Calculated properties

| Crystal | Symmetry | System | Method | Remark | Result | expt. |
|---|---|---|---|---|---|---|
| Ge9Si2C | P3m1 | - | BEEF-vdW | - | density of states within about 0.4 eV of the Fermi energy 0.092 states/eV per atom | - |
| Pd2In3 | P-3m1 | iridium replacing palladium, 1 in 12 | BEEF-vdW | doubtful: it includes the strain energy of another functional's geometry | energy of substitution 0.64 eV | - |
| Ni5SnGe | P4/mmm | - | r2SCAN+SOC | doubtful: the average over energy may be far from the value at the Fermi level itself, and can even change the other way | density of states within about 0.4 eV of the Fermi energy 0.445 states/eV per atom | - |
| rock-salt MgSe | - | - | ωB97X | - | calculated E_gap 7.13 eV | MgSe (zinc blende, F-43m): band gap 4.05 eV (300 K) |